Computed values

Formula; Space group; Theory; Remark; Result
SrZn2SiAs; I4mm, No. 107; DFT-PBEsol; -; frequency of the lowest Γ-point optical mode (negative values denote imaginary frequencies) 46.21 cm^-1
LaScInN3; P2/m; AM05; -; calculated band gap 0.26 eV
HfZrBi2S2; Imm2, No. 44; PET-MAD-S 1.6 (machine-learned potential); -; frequency of the lowest Γ-point optical mode (negative values denote imaginary frequencies) -91.78 cm^-1
CdSc4C2S; P-6m2, No. 187; PET-OMat-S (machine-learned potential); -; frequency of the lowest Γ-point optical mode (negative values denote imaginary frequencies) 54.55 cm^-1
In2Ti2O7; C2/m; CAM-B3LYP+SOC; without LO-TO splitting; highest Γ-point phonon frequency 905 cm^-1
Zr4Fe2Pt2Bi3Sb; C2, No. 5; DFT-HSE06; -; "theoretical density 10.81 g/cm³; average nearest-neighbor distance 2.655 Å; length of lattice vector a 13.94 Å; unit-cell parameter b 6.310 Å; c-axis lattice parameter 6.302 Å; conventional-cell β 116.4 deg"
CaLaPdZn; F-43m; DFT-PBEsol; -; θD^el 220.8 K
Ti8Si5C; I-4; MS-PBEl; -; electronic density of states near the Fermi level (within about 0.4 eV) 0.630 states/eV per atom